DFT results

hafnium zirconium oxide (HfZrO₄) (P-1, #2), K-on-Zr substitution, ordered phase of the alloy; DD-RSH-CAM; shortest K–O separation, defect charge -2: 2.33 Å; displacement of K from the lattice site in charge state -2: 0.20 Å; shortest K–O separation, defect charge -3: 2.32 Å; displacement of K from the lattice site in charge state -3: 0.12 Å
cubic CeO₂, interstitial K atom; HSE; shortest K–O separation, defect charge +1: 2.45 Å; shortest K–O separation, defect charge 0: 2.45 Å